Simulation summary

Q: What does rVV10 give for Ga-site Hg (site 4 of 6) in Ga6Se5S (#156) (1 in 24) (remark: doubtful)?
A: The total spin moment ms of the cell is 0.233 μB and the largest atomic spin magnetic moment is 0.019 μB.

Q: What does vdW-DF2 give for Re substituting for Nb in LaNbO4 (I41/a) (1 in 8)?
A: The total spin moment ms of the cell is 2 μB and the largest atomic spin magnetic moment is 1.239 μB.

Task: estimate the r2SCAN meta-GGA result for P-site Te (6-fold site) in potassium monophosphide (KP) (#19) (1 in 16).
Answer: total spin moment ms of the cell 1 μB and largest atomic spin magnetic moment 0.245 μB

Task: estimate the DFT (PBEsol) result for Te-site Sb (site 3 of 4) in Hg3SeTe2 (#156) (1 in 16) (remark: doubtful: the moment doesn't fit the electron count, so bands are partly filled on this k-mesh).
Answer: total spin moment ms of the cell 0.713 μB and largest atomic spin magnetic moment 0.095 μB

Task: estimate the HSEsol result for Mn-site In in manganese(II) selenide (MnSe) (#129) (1 in 16).
Answer: total spin moment ms of the cell 5.5 μB and largest atomic spin magnetic moment 4.323 μB

Task: estimate the DFT (PBEsol) result for Fe substituting for Co in Li2CoSnS4 (Pc) (1 in 4).
Answer: total spin moment ms of the cell 13 μB and largest atomic spin magnetic moment 3.184 μB

Q: What does r2SCAN meta-GGA give for Ga substituting for Ge (site 2 of 3) in Ge3Zr2TiO9 (P3) (1 in 9)?
A: The total spin moment ms of the cell is 1 μB and the largest atomic spin magnetic moment is 0.217 μB.

Task: estimate the r2SCAN+rVV10 result for In-site Se in roquesite (copper indium sulfide) (1 in 8).
Answer: total spin moment ms of the cell 0.998 μB and largest atomic spin magnetic moment 0.174 μB

Q: What does HSE06 hybrid DFT give for Gd substituting for Ba in cubic BaSnO3 (Pm-3m) (12.5% Gd) (remark: doubtful)?
A: The total spin moment ms of the cell is 7 μB and the largest atomic spin magnetic moment is 6.858 μB.

Q: What does DFT (PBEsol) give for a neutral Sb vacancy (site 7 of 7) in GaAl6Sb7 (R3m) (42-atom cell) (remark: doubtful)?
A: The total spin moment ms of the cell is 0.162 μB and the largest atomic spin magnetic moment is 0.021 μB.

Q: What does DFT (PBEsol) give for vanadium-site Pt in B-vanadia (1 in 8)?
A: The total spin moment ms of the cell is 1 μB and the largest atomic spin magnetic moment is 0.234 μB.

Q: What does DFT-LDA give for Hg-site Sb in HgCdMg2Se4 (#1) (1 in 4) (remark: doubtful: the moment doesn't fit the electron count, so bands are partly filled on this k-mesh)?
A: The total spin moment ms of the cell is 0.856 μB and the largest atomic spin magnetic moment is 0.230 μB.

Task: estimate the r2SCAN+D3(BJ) result for Ba substituting for Rb in Rb2RhF6 (P-3m1) (1 in 6).
Answer: total spin moment ms of the cell 2 μB and largest atomic spin magnetic moment 0.429 μB

Task: estimate the WC result for a neutral native N interstitial in Ga3In2N5 (#8) (30-atom cell).
Answer: total spin moment ms of the cell 1.04 μB and largest atomic spin magnetic moment 0.457 μB

Task: estimate the AM05 result for neutral antisite Rh on the Se sublattice in RhNaSe2 (#166) (28-atom cell).
Answer: total spin moment ms of the cell 1 μB and largest atomic spin magnetic moment 0.608 μB

Q: What does vdW-DF-cx give for S-site P in In6Se5S (#156) (1 in 4) (remark: doubtful: the moment doesn't fit the electron count, so bands are partly filled on this k-mesh)?
A: The total spin moment ms of the cell is 0.778 μB and the largest atomic spin magnetic moment is 0.276 μB.